| Formula | Space group | Case | Functional | Remark | Net spin moment of the cell [μB] | Largest spin moment on one atom [μB] |
|---|---|---|---|---|---|---|
| Ga7AlSe7S | P3m1 | neutral gallium-on-selenium antisite defect (site 6 of 7), 48-atom supercell | r²SCAN+D3(BJ)-ATM | doubtful: the moment doesn't fit the electron count, so bands are partly filled on this k-mesh | 0.617 | 0.095 |